hybrid DFT (HSE06) predicts that C-site Cl next to C-site B in 4H-SiC [P63mc, hexagonal] (4H polytype, charge +1, spin 1/2, on the hexagonal site of C and the quasi-cubic site of C, about Cs symmetry, nucleus: C with 4 Si at 1.88 to 1.89 Å, 4.36 Å from the atom with the most spin, mean of 2 alike) has an isotropic ¹³C hyperfine coupling a of 23.1 MHz, an axial ¹³C hyperfine coupling b (A∥ = a + 2b) of 1.35 MHz, a net spin on the atom (in its Voronoi cell) of 0.015 electrons, a net s spin on the atom (in its PAW sphere) of 0.003 electrons and a net p spin on the atom (in its PAW sphere) of 0.007 electrons.

hybrid DFT (HSE06) gives interstitial C next to a B substitutional in cubic diamond (C) (charge 0, spin 1/2, about Cs symmetry, nucleus: C with 4 C at 1.44 to 1.58 Å, 2.2 Å from the atom with the most spin, mean of 2 alike) an isotropic ¹³C hyperfine coupling a of 70.7 MHz, an axial ¹³C hyperfine coupling b (A∥ = a + 2b) of 6.28 MHz, a net spin on the atom (in its Voronoi cell) of 0.047 electrons, a net s spin on the atom (in its PAW sphere) of 0.010 electrons and a net p spin on the atom (in its PAW sphere) of 0.029 electrons.